Simulation summary

Q: What does r²SCAN+D3(BJ)-ATM give for Fr2I5Tl3 in C2/m?
A: The formation energy is -1.28 eV per atom.

Task: estimate the LDA result for AlAs3BGa in Cm (remark: doubtful: it includes the strain energy of another functional's geometry).
Answer: formation energy -0.15 eV per atom

Q: What does r2SCAN give for Ni3RhSi2 in Pmc21?
A: The formation energy is -0.63 eV per atom.

Q: What does r2SCAN give for Ge6S3Se2Te in Cm (remark: doubtful: it relaxed to a cell whose proportions differ from the given one's by over 8%)?
A: The formation energy is -0.17 eV per atom.

Q: What does MACE-MPA-0 (machine-learned potential) give for BaO4S in Pnma?
A: The formation energy is -2.42 eV per atom.
In experiments on it, the formation enthalpy is -1473.2 kJ/mol (298 K).

Task: estimate the PBEsol result for La2PdPt in R-3m.
Answer: formation energy -0.86 eV per atom

Task: estimate the PBEsol result for Pb5S2Se4Sn in P2/m.
Answer: formation energy -0.51 eV per atom

Q: What does PBEsol give for Ag3Ga3Mg in R-3m?
A: The formation energy is -0.04 eV per atom.

Q: What does PBEsol give for cotunnite-type CaH2 in Pnma?
A: The formation energy is -0.62 eV per atom.
Measurements on it find a formation enthalpy of -188.7 kJ/mol, or -0.6519 eV/atom (orthorhombic, 298 K).

Q: What does MACE-MPA-0 (machine-learned potential) give for AlCu2InS2Se2 in C2?
A: The formation energy is -0.59 eV per atom.

Task: estimate the r2SCAN result for Mo2SSeTe2 in C2/m (remark: doubtful: it includes the strain energy of another functional's geometry).
Answer: formation energy -0.52 eV per atom

Task: estimate the r2SCAN result for B4Mo3V in Pm.
Answer: formation energy -0.60 eV per atom